Computed values

r2SCAN+U+rVV10 predicts that BaMnCl6 (barium manganese chloride) [#15] has a Mn quadrupolar coupling magnitude of 15.7 MHz and a maximum manganese nuclear quadrupole resonance (NQR) frequency of 4.68 MHz.
r²SCAN gives intermetallic Mn2NiAl [#119] an Al quadrupolar coupling magnitude of 0.220 MHz and a maximum aluminum nuclear quadrupole resonance (NQR) frequency of 0.066 MHz.
r²SCAN predicts that PdZnIn [I4/mmm] has a Zn quadrupolar coupling magnitude of 2.29 MHz, a maximum zinc nuclear quadrupole resonance (NQR) frequency of 0.686 MHz, a V_zz(In) of -7.64 ×10²¹ V/m², a η_Q(In) of 0.00, an In quadrupolar coupling magnitude of 143 MHz and a maximum indium nuclear quadrupole resonance (NQR) frequency of 23.8 MHz.
r²SCAN gives RbNpN2 (rubidium neptunium nitride) [#12] a N quadrupolar coupling magnitude of 0.365 MHz and a maximum nitrogen nuclear quadrupole resonance (NQR) frequency of 0.328 MHz.
r²SCAN gives intermetallic TaCrPt6 [#123] a Cr quadrupolar coupling magnitude of 8.13 MHz and a maximum chromium nuclear quadrupole resonance (NQR) frequency of 4.06 MHz.
r²SCAN predicts that TiMoZn2 [P4/mmm] has a Mo quadrupolar coupling magnitude of 0.352 MHz, a maximum molybdenum nuclear quadrupole resonance (NQR) frequency of 0.105 MHz, a V_zz(Zn) of -5.89 ×10²¹ V/m², a η_Q(Zn) of 0.36, a Zn quadrupolar coupling magnitude of 17.4 MHz and a maximum zinc nuclear quadrupole resonance (NQR) frequency of 5.09 MHz.
r²SCAN gives intermetallic Ti6Nb2Al [#12] an Al quadrupolar coupling magnitude of 1.68 MHz and a maximum aluminum nuclear quadrupole resonance (NQR) frequency of 0.463 MHz.
r2SCAN+rVV10 gives Sr2Au2SbAs [#187] a Sb quadrupolar coupling magnitude of 236 MHz, a maximum antimony nuclear quadrupole resonance (NQR) frequency of 70.9 MHz, a V_zz(As) of -19.6 ×10²¹ V/m², a η_Q(As) of 0.00, an As quadrupolar coupling magnitude of 148 MHz and a maximum arsenic nuclear quadrupole resonance (NQR) frequency of 73.8 MHz.
r2SCAN+rVV10 predicts that Ba2GeO2Te2 [#11] has an O quadrupolar coupling magnitude of 4.56 MHz and a maximum oxygen nuclear quadrupole resonance (NQR) frequency of 1.37 MHz.
r²SCAN gives intermetallic NbPd9In2 [#123] an In quadrupolar coupling magnitude of 13.9 MHz and a maximum indium nuclear quadrupole resonance (NQR) frequency of 2.32 MHz.
r2SCAN+rVV10 gives NaBaIF2 [#99] a Ba quadrupolar coupling magnitude of 39.6 MHz, a maximum barium nuclear quadrupole resonance (NQR) frequency of 19.8 MHz, a V_zz(I) of 3.16 ×10²¹ V/m², a η_Q(I) of 0.00, an I quadrupolar coupling magnitude of 52.5 MHz and a maximum iodine nuclear quadrupole resonance (NQR) frequency of 15.8 MHz.
r²SCAN gives SrTcF6 (strontium technetium fluoride) [#148] a Tc quadrupolar coupling magnitude of 11.1 MHz, a maximum technetium nuclear quadrupole resonance (NQR) frequency of 1.85 MHz, a V_zz(F) of 10.4 ×10²¹ V/m² and a η_Q(F) of 0.39.
r²SCAN gives Pb2LaSbO6 [#148] an O quadrupolar coupling magnitude of 3.77 MHz and a maximum oxygen nuclear quadrupole resonance (NQR) frequency of 1.07 MHz.
r2SCAN+rVV10 gives K3NaZr2Te6 (potassium sodium zirconium telluride) [#12] a Zr quadrupolar coupling magnitude of 3.66 MHz and a maximum zirconium nuclear quadrupole resonance (NQR) frequency of 1.07 MHz.
r²SCAN predicts that HgBeS2 (mercury beryllium sulfide) [#122] has a S quadrupolar coupling magnitude of 5.03 MHz and a maximum sulfur nuclear quadrupole resonance (NQR) frequency of 2.53 MHz.
r²SCAN predicts that Sc2Rh5B2P [#127] has a B quadrupolar coupling magnitude of 0.515 MHz and a maximum boron nuclear quadrupole resonance (NQR) frequency of 0.258 MHz.
r²SCAN gives NaCaZnScSi4O12 [#5] a Ca quadrupolar coupling magnitude of 4.59 MHz, a maximum calcium nuclear quadrupole resonance (NQR) frequency of 0.931 MHz, a V_zz(Zn) of 1.47 ×10²¹ V/m², a η_Q(Zn) of 0.01, a Zn quadrupolar coupling magnitude of 4.35 MHz and a maximum zinc nuclear quadrupole resonance (NQR) frequency of 1.30 MHz.
r²SCAN gives intermetallic CaScIn2 [#123] a Sc quadrupolar coupling magnitude of 8.98 MHz, a maximum scandium nuclear quadrupole resonance (NQR) frequency of 1.92 MHz, a V_zz(In) of -0.67 ×10²¹ V/m², a η_Q(In) of 0.00, an In quadrupolar coupling magnitude of 12.4 MHz and a maximum indium nuclear quadrupole resonance (NQR) frequency of 2.07 MHz.
r²SCAN gives CaGeSeO6 [#163] a Ge quadrupolar coupling magnitude of 9.80 MHz, a maximum germanium nuclear quadrupole resonance (NQR) frequency of 1.63 MHz, a V_zz(Se) of 1.00 ×10²¹ V/m², a η_Q(Se) of 0.00, a V_zz(O) of 13.8 ×10²¹ V/m² and a η_Q(O) of 0.71.
r2SCAN+rVV10 gives 1T-HfS2 [P-3m1] a S quadrupolar coupling magnitude of 0.699 MHz and a maximum sulfur nuclear quadrupole resonance (NQR) frequency of 0.349 MHz.
r²SCAN predicts that intermetallic MgHfTi [#63] has a Hf quadrupolar coupling magnitude of 779 MHz, a maximum hafnium nuclear quadrupole resonance (NQR) frequency of 162 MHz, a V_zz(Ti) of -1.02 ×10²¹ V/m², a η_Q(Ti) of 0.92, a Ti quadrupolar coupling magnitude of 6.06 MHz and a maximum titanium nuclear quadrupole resonance (NQR) frequency of 1.18 MHz.
r2SCAN+U predicts that SrLaCrSnO6 [Pc] has a La quadrupolar coupling magnitude of 54.4 MHz, a maximum lanthanum nuclear quadrupole resonance (NQR) frequency of 11.5 MHz, a V_zz(Cr) of -0.144 ×10²¹ V/m², a η_Q(Cr) of 0.97, a Cr quadrupolar coupling magnitude of 0.523 MHz and a maximum chromium nuclear quadrupole resonance (NQR) frequency of 0.300 MHz.
r²SCAN predicts that ordered SrGa0.5Al3.5 [#115] has a Ga quadrupolar coupling magnitude of 23.0 MHz and a maximum gallium nuclear quadrupole resonance (NQR) frequency of 11.5 MHz.
r²SCAN gives intermetallic LaPdAuSn [#186] a Pd quadrupolar coupling magnitude of 39.7 MHz, a maximum palladium nuclear quadrupole resonance (NQR) frequency of 11.9 MHz, a V_zz(Sn) of 1.25 ×10²¹ V/m² and a η_Q(Sn) of 0.00.
r2SCAN+rVV10 predicts that CuScTe2 (copper scandium telluride) [#160] has a Sc quadrupolar coupling magnitude of 8.39 MHz and a maximum scandium nuclear quadrupole resonance (NQR) frequency of 1.80 MHz.
r²SCAN gives intermetallic V6ZnGa2 [#2] a Ga quadrupolar coupling magnitude of 25.7 MHz and a maximum gallium nuclear quadrupole resonance (NQR) frequency of 13.3 MHz.
r²SCAN predicts that intermetallic HfTiCu3 [#129] has a Ti quadrupolar coupling magnitude of 12.9 MHz and a maximum titanium nuclear quadrupole resonance (NQR) frequency of 2.77 MHz.
r²SCAN gives Mn2Fe2NiIrAl2 [P-4m2] a Ni quadrupolar coupling magnitude of 6.40 MHz, a maximum nickel nuclear quadrupole resonance (NQR) frequency of 3.41 MHz, a V_zz(Al) of 0.93 ×10²¹ V/m², a η_Q(Al) of 0.90, an Al quadrupolar coupling magnitude of 3.28 MHz and a maximum aluminum nuclear quadrupole resonance (NQR) frequency of 0.883 MHz.
r2SCAN+U+rVV10 gives MgCo2Cl6 [C2/m] a Co quadrupolar coupling magnitude of 6.92 MHz and a maximum cobalt nuclear quadrupole resonance (NQR) frequency of 1.48 MHz.
r²SCAN predicts that BiSc2NbO8 (bismuth scandium niobium oxide) [#65] has a Sc quadrupolar coupling magnitude of 12.5 MHz, a maximum scandium nuclear quadrupole resonance (NQR) frequency of 2.67 MHz, a V_zz(Nb) of 11.5 ×10²¹ V/m², a η_Q(Nb) of 0.66, a Nb quadrupolar coupling magnitude of 89.0 MHz and a maximum niobium nuclear quadrupole resonance (NQR) frequency of 14.3 MHz.
r2SCAN+U predicts that BaCo4Sb2O12 [#87] has a Co quadrupolar coupling magnitude of 21.8 MHz, a maximum cobalt nuclear quadrupole resonance (NQR) frequency of 4.25 MHz, a V_zz(Sb) of -5.30 ×10²¹ V/m², a η_Q(Sb) of 0.96, a Sb quadrupolar coupling magnitude of 69.6 MHz and a maximum antimony nuclear quadrupole resonance (NQR) frequency of 18.5 MHz.
r²SCAN gives MnPd6Ge (manganese palladium germanide) [#123] a Ge quadrupolar coupling magnitude of 3.75 MHz and a maximum germanium nuclear quadrupole resonance (NQR) frequency of 0.625 MHz.